## Ca/Ti co-substituted AlN in the layered hexagonal phase, kept flat, with cation-site fractions of 16.7% and 16.7%, respectively, clamped to the wurtzite phase's (0001) plane at -1% biaxial strain, one quasi-random Al32Ca8Ti8N48 cell
r2SCAN+rVV10 results
effective number of nearest neighbors of N: 3.2
average first-shell bond length of N: 1.859 Å

## wurtzite GaN with Mg on 16.7% of the cation sites and Hf on 16.7% of the cation sites, (0001) film at 0% biaxial strain, one quasi-random Ga32Mg8Hf8N48 cell
r2SCAN+rVV10 results
effective number of nearest neighbors of N: 3.9
average first-shell bond length of N: 1.985 Å

## Li/Ta co-substituted AlN in the layered hexagonal phase, kept flat, with cation-site fractions of 16.7% and 16.7%, respectively, stress-free, one quasi-random Al32Li8Ta8N48 cell
r2SCAN+rVV10 results
effective number of nearest neighbors of N: 4.3
average first-shell bond length of N: 1.966 Å